1. an extra Mo atom in amorphous MgAl2O4, charge 0, mean over cells' lowest sites: PBEsol on r2SCAN geometries (remark: not checked against measurements; a learned potential made the glass) solution energy relative to bulk Mo 5.40 eV, solution energy relative to a free Mo atom -1.72 eV